First-principles data

With PBEsol, we obtain for NbSb4 [C2/c] a minimum optical phonon frequency ω_min at the Γ point (imaginary modes negative) of 48.90 1/cm. With PBEsol, we obtain for CaZrN2 [R-3m] a minimum optical phonon frequency ω_min at the Γ point (imaginary modes negative) of 145.5 1/cm. Calculations on Mo2GaC [R-3m] (lattice fixed to that of Cr2GaC) with PBEsol (remark: doubtful: it relaxed to a cell whose proportions differ from the given one's by over 8%) yield a minimum optical phonon frequency ω_min at the Γ point (imaginary modes negative) of 156.8 1/cm. Calculations on Cd4Zn4S5Se3 [P3m1] with r²SCAN yield a minimum optical phonon frequency ω_min at the Γ point (imaginary modes negative) of 19.79 1/cm, an isotropic average of the lattice thermal conductivity tensor at 300 K of 3.745 W m-1 K-1, an in-plane (⊥ c) lattice thermal conductivity at 300 K of 4.143 W m-1 K-1 and a κl,avg (300 K, no isotope scattering) of 3.838 W m-1 K-1.